the reaction cyclo[CH2CH2CHCHCH]* → CpH* + H* on Rh(100) by rev-vdW-DF2 -> stretched C-H bond length in the TS geometry (bond breaking) 1.40 Å, ν$_{imag}$ of the transition state (magnitude, slab frozen) 590 cm^-1, transition-state net Bader charge of the adsorbate -0.13 e, zero-point vibrational energy correction to the forward reaction barrier -0.13 eV